First-principles data

[r2SCAN] amorphous InGaZnO4 (cooled at 270 K/ps), O atom (of a hydroxyl; neighbours Ga at 1.92 Å (which has 4 O), Ga at 2.12 Å (5 O), Zn at 2.28 Å (5 O); H at 1.014 Å; 1.01 Å from the defect) at interstitial H (charge -1; as a hydroxyl; nearest metals Ga at 2.5 Å, Ga at 2.6 Å, Zn at 2.6 Å, In at 2.7 Å and Ga at 2.8 Å) (remark: such values missed their lab check; a learned potential made the glass; it may ionize in a larger cell; metals trap two of the electrons, and in HSE06 such forms are almost never as stable as charge +1; includes a lasting rearrangement of the glass; the sign means little, as η is near 1): electric quadrupole coupling constant C_Q of the O-17 nucleus = 3.95 MHz, quadrupole asymmetry parameter η = 0.87
[LAK on r2SCAN geometries] amorphous InGaZnO_x (In/Ga/Zn molar ratio 2/1/2), O atom (bonded to 2 Ga and 1 Zn; to 1 In and 2 Ga without the defect; 1.82 Å from the defect) at interstitial H (charge +1; as a hydroxyl; nearest metals In at 2.5 Å, Ga at 2.7 Å, In at 2.7 Å, In at 2.9 Å and Ga at 2.9 Å) (remark: such values missed their lab check; a learned potential made the glass): electric quadrupole coupling constant C_Q of the O-17 nucleus = 2.31 MHz
[HSE06 on r2SCAN geometries] non-crystalline In2O3, O atom (neighbours In at 2.16 Å (which has 5 O), In at 2.20 Å (5 O), In at 2.22 Å (5 O), In at 2.28 Å (6 O); 2.6 Å from the defect) at an O vacancy (charge +2; the missing O was bonded to 3 In; nearest metals In at 2.2 Å, In at 2.6 Å, In at 2.7 Å, In at 3.4 Å and In at 3.7 Å) (remark: such values missed their lab check; a learned potential made the glass; includes a lasting rearrangement of the glass; the sign means little, as η is near 1): electric quadrupole coupling constant C_Q of the O-17 nucleus = 2.55 MHz, quadrupole asymmetry parameter η = 0.86
[LAK on r2SCAN geometries] a-In-Ga-O (cation ratio In:Ga = 1:1), O atom (bonded to 1 In and 2 Ga; 2.90 Å from the defect) at an O vacancy (charge 0; the missing O was bonded to 1 In and 2 Ga; nearest metals Ga at 1.5 Å, Ga at 1.6 Å, In at 2.3 Å, In at 3.5 Å and Ga at 3.6 Å) (remark: such values missed their lab check; a learned potential made the glass; includes a lasting rearrangement of the glass): electric quadrupole coupling constant C_Q of the O-17 nucleus = 4.45 MHz
[r2SCAN with semicore states] amorphous InGaZnO_x (In/Ga/Zn molar ratio 10/1/1), O atom (bonded to 2 In and 1 Zn at 1.90 to 2.12 Å), melt-quench model no. 1, without defects (remark: such values missed their lab check; a learned potential made the glass): electric quadrupole coupling constant C_Q of the O-17 nucleus = -4.01 MHz
[LAK on r2SCAN geometries] a-In-Zn-O (cation ratio In:Zn = 1:1), O atom (bonded to 2 In and 2 Zn at 1.92 to 2.44 Å), melt-quench model no. 2, without defects (remark: such values missed their lab check; a learned potential made the glass): electric quadrupole coupling constant C_Q of the O-17 nucleus = -1.08 MHz
[HSE06 on r2SCAN geometries] non-crystalline Ga2O3, O atom (bonded to 3 Ga; 2.55 Å from the defect) at interstitial H (charge -1; as H on metal; nearest metals Ga at 1.6 Å, Ga at 1.9 Å, Ga at 2.8 Å, Ga at 2.9 Å and Ga at 2.9 Å) (remark: such values missed their lab check; a learned potential made the glass; usually not the lowest form at this charge): electric quadrupole coupling constant C_Q of the O-17 nucleus = 6.21 MHz
[LAK on r2SCAN geometries] amorphous InGaZnO_x (In/Ga/Zn molar ratio 2/1/1), O atom (bonded to 2 In and 1 Ga; 2.64 Å from the defect) at an O vacancy (charge 0; the missing O was bonded to 3 In and 1 Zn; nearest metals In at 1.8 Å, In at 2.0 Å, Zn at 2.1 Å, In at 2.6 Å and Ga at 3.3 Å) (remark: such values missed their lab check; a learned potential made the glass): electric quadrupole coupling constant C_Q of the O-17 nucleus = 6.18 MHz
[HSE06 on r2SCAN geometries] a-Ga-Zn-O (cation ratio Ga:Zn = 2:1), O atom (bonded to 3 Ga; 2.91 Å from the defect) at an O vacancy holding one H (charge -1; as H on metal; the missing O was bonded to 2 Ga and 2 Zn; nearest metals Ga at 1.1 Å, Ga at 1.7 Å, Zn at 2.5 Å, Ga at 3.2 Å and Zn at 3.4 Å) (remark: such values missed their lab check; a learned potential made the glass; metals trap two of the electrons, and in HSE06 such forms are almost never as stable as charge +1; includes a lasting rearrangement of the glass): electric quadrupole coupling constant C_Q of the O-17 nucleus = 4.93 MHz
[HSE06 on r2SCAN geometries] amorphous In-Ga-Zn oxide (In:Ga:Zn = 3:1:1), O atom (bonded to 2 In, 1 Ga and 1 Zn; 3.48 Å from the defect) at interstitial H (charge +1; as a hydroxyl; nearest metals Zn at 2.5 Å, In at 2.7 Å, Zn at 2.7 Å, In at 2.8 Å and Zn at 2.8 Å) (remark: such values missed their lab check; a learned potential made the glass): electric quadrupole coupling constant C_Q of the O-17 nucleus = 1.65 MHz
[r2SCAN] a-Ga-Zn-O (cation ratio Ga:Zn = 1:5), O atom (bonded to 4 Zn; 3.16 Å from the defect) at an O vacancy (charge 0; the missing O was bonded to 1 Ga and 2 Zn; nearest metals Ga at 1.6 Å, Zn at 1.6 Å, Zn at 1.7 Å, Zn at 3.2 Å and Ga at 3.3 Å) (remark: such values missed their lab check; a learned potential made the glass): electric quadrupole coupling constant C_Q of the O-17 nucleus = 2.85 MHz, quadrupole asymmetry parameter η = 0.87
[LAK on r2SCAN geometries] amorphous InGaZnO_x (In/Ga/Zn molar ratio 3/1/2), O atom (bonded to 2 In and 1 Zn; to 2 In and 2 Zn without the defect; 3.08 Å from the defect) at an O vacancy (charge +2; the missing O was bonded to 2 In and 1 Ga; nearest metals In at 2.2 Å, In at 2.5 Å, Ga at 3.0 Å, Ga at 3.1 Å and In at 3.3 Å) (remark: such values missed their lab check; a learned potential made the glass; includes a lasting rearrangement of the glass; the sign means little, as η is near 1): electric quadrupole coupling constant C_Q of the O-17 nucleus = -4.11 MHz
[LAK on r2SCAN geometries] amorphous InGaZnO_x (In/Ga/Zn molar ratio 4/1/1), O atom (bonded to 3 In and 1 Ga; 2.99 Å from the defect) at an O vacancy holding one H (charge +1; as H on metal; the missing O was bonded to 3 In and 1 Ga; nearest metals In at 2.2 Å, In at 2.3 Å, Zn at 2.8 Å, In at 2.8 Å and Ga at 3.3 Å) (remark: such values missed their lab check; a learned potential made the glass): electric quadrupole coupling constant C_Q of the O-17 nucleus = -2.08 MHz
[LAK on r2SCAN geometries] a-In-Ga-O (cation ratio In:Ga = 3:1), O atom (bonded to 3 In and 1 Ga; 3.52 Å from the defect) at an O vacancy (charge 0; the missing O was bonded to 1 In and 2 Ga; nearest metals Ga at 2.0 Å, In at 2.0 Å, Ga at 2.7 Å, Ga at 3.2 Å and In at 3.5 Å) (remark: such values missed their lab check; a learned potential made the glass): electric quadrupole coupling constant C_Q of the O-17 nucleus = -2.39 MHz
[HSE06 on r2SCAN geometries] amorphous In-Ga-Zn oxide (In:Ga:Zn = 1:1:2), O atom (bonded to 1 In and 3 Zn; 3.09 Å from the defect) at interstitial H (charge +1; as a hydroxyl; nearest metals Ga at 2.3 Å, Zn at 2.4 Å, Ga at 2.7 Å, Zn at 2.9 Å and Ga at 3.6 Å) (remark: such values missed their lab check; a learned potential made the glass): electric quadrupole coupling constant C_Q of the O-17 nucleus = 0.73 MHz
[LAK on r2SCAN geometries] amorphous In-Ga-Zn oxide (In:Ga:Zn = 1:3:2), O atom (bonded to 2 Ga and 1 Zn; 3.37 Å from the defect) at an O vacancy holding one H (charge -1; as H on metal; the missing O was bonded to 1 In, 1 Ga and 2 Zn; nearest metals Ga at 1.5 Å, Zn at 1.9 Å, Zn at 2.6 Å, In at 2.7 Å and Ga at 3.6 Å) (remark: such values missed their lab check; a learned potential made the glass; it may ionize in a larger cell; metals trap two of the electrons, and in HSE06 such forms are almost never as stable as charge +1): electric quadrupole coupling constant C_Q of the O-17 nucleus = 5.34 MHz
[HSE06 on r2SCAN geometries] amorphous InGaZnO_x (In/Ga/Zn molar ratio 1/1/4), O atom (bonded to 1 Ga and 3 Zn; 3.67 Å from the defect) at an O vacancy (charge +2; the missing O was bonded to 1 In, 1 Ga and 1 Zn; nearest metals Ga at 1.9 Å, In at 2.1 Å, Zn at 2.3 Å, Zn at 3.2 Å and Zn at 3.3 Å) (remark: such values missed their lab check; a learned potential made the glass; includes a lasting rearrangement of the glass; the sign means little, as η is near 1): electric quadrupole coupling constant C_Q of the O-17 nucleus = -2.54 MHz
[HSE06 on r2SCAN geometries] amorphous InGaZnO_x (In/Ga/Zn molar ratio 2/2/1), O atom (bonded to 3 In and 1 Zn; 3.79 Å from the defect) at interstitial H (charge -1; as a hydroxyl; nearest metals In at 2.6 Å, Ga at 2.7 Å, In at 2.8 Å, In at 2.9 Å and In at 2.9 Å) (remark: such values missed their lab check; a learned potential made the glass; the structure isn't a minimum in HSE06; metals trap two of the electrons, and in HSE06 such forms are almost never as stable as charge +1; includes a lasting rearrangement of the glass): electric quadrupole coupling constant C_Q of the O-17 nucleus = 2.40 MHz
[HSE06 on r2SCAN geometries] amorphous InGaZnO_x (In/Ga/Zn molar ratio 1/2/1), O atom (bonded to 1 In, 1 Ga and 2 Zn; 3.41 Å from the defect) at an O vacancy holding two H (charge +2; as one H on metal and a hydroxyl; the missing O was bonded to 1 In, 2 Ga and 1 Zn; nearest metals Zn at 1.8 Å, In at 2.0 Å, Ga at 2.4 Å, Ga at 2.8 Å and Ga at 3.2 Å) (remark: such values missed their lab check; a learned potential made the glass; includes a lasting rearrangement of the glass): electric quadrupole coupling constant C_Q of the O-17 nucleus = 3.56 MHz
[LAK on r2SCAN geometries] amorphous InGaZnO_x (In/Ga/Zn molar ratio 5/1/3), O atom (bonded to 2 In and 1 Ga; 2.68 Å from the defect) at an O vacancy holding two H (charge +2; as one H on metal and a hydroxyl; the missing O was bonded to 3 In and 1 Ga; nearest metals Ga at 1.8 Å, In at 2.3 Å, In at 2.3 Å, In at 2.3 Å and In at 3.5 Å) (remark: such values missed their lab check; a learned potential made the glass; the sign means little, as η is near 1): electric quadrupole coupling constant C_Q of the O-17 nucleus = 4.04 MHz
[r2SCAN] amorphous InGaZnO_x (In/Ga/Zn molar ratio 5/1/6), O atom (bonded to 2 In and 1 Zn; to 3 In and 1 Zn without the defect; 3.27 Å from the defect) at an O vacancy (charge +2; the missing O was bonded to 1 In, 1 Ga and 1 Zn; nearest metals Zn at 2.4 Å, Ga at 2.7 Å, In at 2.8 Å, Zn at 3.2 Å and Zn at 3.3 Å) (remark: such values missed their lab check; a learned potential made the glass): electric quadrupole coupling constant C_Q of the O-17 nucleus = 3.01 MHz, quadrupole asymmetry parameter η = 0.60
[LAK on r2SCAN geometries] a-In-Ga-O (cation ratio In:Ga = 2:1), O atom (bonded to 2 In and 1 Ga; 1.58 Å from the defect) at interstitial H (charge +1; as a hydroxyl; nearest metals In at 2.4 Å, In at 2.6 Å, In at 2.7 Å, In at 2.7 Å and Ga at 2.9 Å) (remark: such values missed their lab check; a learned potential made the glass): electric quadrupole coupling constant C_Q of the O-17 nucleus = -2.61 MHz
[HSE06 on r2SCAN geometries] amorphous InGaZnO_x (In/Ga/Zn molar ratio 1/3/6), O atom (bonded to 1 In and 3 Zn; 3.28 Å from the defect) at an O vacancy (charge 0; the missing O was bonded to 1 Ga and 3 Zn; nearest metals Zn at 1.4 Å, Zn at 1.6 Å, Zn at 2.0 Å, Ga at 2.5 Å and Zn at 2.9 Å) (remark: such values missed their lab check; a learned potential made the glass): electric quadrupole coupling constant C_Q of the O-17 nucleus = 2.24 MHz
[HSE06 on r2SCAN geometries] a-In-Zn-O (cation ratio In:Zn = 1:3), O atom (bonded to 1 In and 3 Zn; 3.47 Å from the defect) at interstitial H (charge -1; as a hydroxyl; nearest metals In at 2.4 Å, Zn at 2.5 Å, Zn at 2.6 Å, Zn at 2.8 Å and Zn at 2.9 Å) (remark: such values missed their lab check; a learned potential made the glass; it may ionize in a larger cell; metals trap two of the electrons, and in HSE06 such forms are almost never as stable as charge +1; includes a lasting rearrangement of the glass; the sign means little, as η is near 1): electric quadrupole coupling constant C_Q of the O-17 nucleus = -3.45 MHz